Computed values

Calculations on tetragonal Sc₂Ir₅SnSi₂ (scandium iridium tin silicide) in P4/mbm with DFT (r2SCAN) yield a D(E_F) with spin-orbit interaction of 0.26 per eV per atom.
Calculations on rhombohedral Au₄HgP₁₀ (gold mercury phosphide) in R3m with DFT (r2SCAN) yield a D(E_F) with spin-orbit interaction of 0.43 per eV per atom.
Calculations on orthorhombic AuGeSi in Pmm2 with DFT (r2SCAN) yield a D(E_F) with spin-orbit interaction of 0.17 per eV per atom.
Calculations on tetragonal SrMg₂PtSi (strontium magnesium platinum silicide) in I4mm with DFT (r2SCAN) yield a D(E_F) with spin-orbit interaction of 0.36 per eV per atom.
Calculations on orthorhombic SrAu₂As₄ (strontium gold arsenide) in Fddd with r2SCAN+rVV10 yield a D(E_F) with spin-orbit interaction of 0.014 per eV per atom.
With DFT (r2SCAN), we obtain for Y2Pt2Al in Immm a D(E_F) with spin-orbit interaction of 0.61 per eV per atom and an atomisation energy per atom including spin-orbit effects of 5.62 eV/atom.
Calculations on orthorhombic Sr₃Rh₄Sb₄ (strontium rhodium antimonide) in Immm with DFT (r2SCAN) yield a D(E_F) with spin-orbit interaction of 0.58 per eV per atom.
Calculations on rhombohedral intermetallic Mg₂Nb₂Ir₃ in R-3m with DFT (r2SCAN) yield a D(E_F) with spin-orbit interaction of 0.33 per eV per atom and an atomisation energy per atom including spin-orbit effects of 5.53 eV/atom.
Calculations on La2Pt2Ag3 in C2/m with DFT (r2SCAN) yield a D(E_F) with spin-orbit interaction of 0.45 per eV per atom.
Calculations on tetragonal intermetallic Nb₂PdPt₉ in P4/mmm with DFT (r2SCAN) yield a D(E_F) with spin-orbit interaction of 0.55 per eV per atom.
With DFT (r2SCAN), we obtain for tetragonal intermetallic Hf₂AlBi₃ in P-4m2 a D(E_F) with spin-orbit interaction of 0.32 per eV per atom.
Calculations on BaPtGaAl2 in I4mm with DFT (r2SCAN) yield a D(E_F) with spin-orbit interaction of 0.41 per eV per atom.